Computed values

Compound  Symmetry  System  Method  Result
MgCr4O8  F-43m  -1% biaxial strain in the (001) plane  PBE  net magnetic moment μ 0.77 μB per atom
ordered Sc0.5In0.5N  R-3m  -  PET-MAD-S 1.6+D3(BJ) (machine-learned potential)  elastic stiffness c44 95.52 GPa
ZrWC  P42/mcm  -  PBEsol  ρ_calc 12.17 g cm⁻³; average nearest-neighbor distance ⟨dNN⟩ 2.407 angstrom; a-axis length 5.521 angstrom; c-axis length 5.140 angstrom
ordered Mo0.5W0.5Te2  P-6m2  -  LDA  ΔHf -0.20 eV per atom
cubic perovskite CaTiO3  -  -1% isotropic strain within the (001) plane  rigid-ion Morse (force field)  strain energy 2.277 meV per atom; average in-plane stress (σxx + σyy)/2 (tensile > 0) -3.261 GPa
BAlAsSb  P3m1  -  rSCAN  V/N 21.0 Å3/atom
ordered InP0.5As0.5  P-4m2  -  PBE  V/N 28.0 Å3/atom
AuIn2  Fm-3m  -  SevenNet-0 (machine-learned potential)  wavenumber of the lowest-lying optical phonon at the Brillouin zone centre (negative if imaginary) 85.26 cm-1